Calculations on Pt5Rh (Cmmm) ((010) biaxial strain, ε = -3%) with PBEsol yield a wavenumber of the lowest-lying optical phonon at the Brillouin zone centre (negative if imaginary) of 97.28 1/cm.